Computed values

Formula & Case & Theory & Remark & Result \\
\hline
OH-terminated amorphous InGaZnO$_4$ (6.9 OH/nm²) & reaction O-Ti(OiPr)3* + H2O → O-Ti(OH)(OiPr)2* + iPrOH (co-reactant's ligand exchange; following O-H* + Ti(OiPr)4 → O-Ti(OiPr)3* + iPrOH; the grafted Ti is bonded to one O and one OH of the surface), periodic surface cell, 1.16 nm² & HSE06-D3(BJ)//r2SCAN+rVV10 & r2SCAN+rVV10 missed its lab check on barriers; one patch of a glass that a learned potential made & activation barrier from the adsorbed state 0.98 eV; apparent activation energy (TS relative to the separated reactants) 0.02 eV; E$_a$,rev (from adsorbed products) 0.51 eV; ΔE‡_overall, largest rise from any state to a subsequent one, desorption step included 1.06 eV \\
Cu$_2$O(100) with bridging OH at an areal density of 5.6/nm², standing in for copper's native oxide & reaction C6H11O* + H2O → C6H12O + OH* at a full inhibitor layer of 3-hexyne (bound by hexyne + H* → C6H11*; 2.8 per nm²), simulation cell cross-section 1.43 nm² & r2SCAN+rVV10 & this method missed its lab check on layers' densities and losses; the adsorbed and transition states count from slightly different forms of the surface; the reference surface relaxed to a lower form & E$_a$ from the adsorbed state 0.85 eV \\
hydroxylated α-cristobalite SiO$_2$(101) with 4.9 single silanols per nm² & reaction O-Si(nPr)(OMe)2* + H2O + H2O → O-Si(nPr)(OH)(OMe)* + MeOH + H2O (co-reactant's ligand exchange; following O-H* + Si(nPr)(OMe)3 → O-Si(nPr)(OMe)2* + MeOH; the grafted Si is bonded to one O of the surface), periodic surface cell, 1.63 nm² & RPBE//r2SCAN+rVV10 & r2SCAN+rVV10 missed its lab check on barriers & activation barrier from the adsorbed state 1.58 eV; apparent activation energy (TS relative to the separated reactants) 1.03 eV; E$_a$,rev (from adsorbed products) 1.35 eV; ΔE‡_overall, largest rise from any state to a subsequent one, desorption step included 1.58 eV \\
Si(001)-(2×1):H surface, apart from the reacting sites & reaction AsH3(g) → AsH2* + H* (dissociative adsorption) at the two atoms of one dimer (bare Ge and bare Ge), periodic surface cell, 2.36 nm² & ωB97M-V//r2SCAN+rVV10 & r2SCAN+rVV10 missed its lab check on barriers & activation barrier from the adsorbed state 0.89 eV; apparent activation energy (TS relative to the separated reactants) 0.08 eV; reverse barrier 2.21 eV \\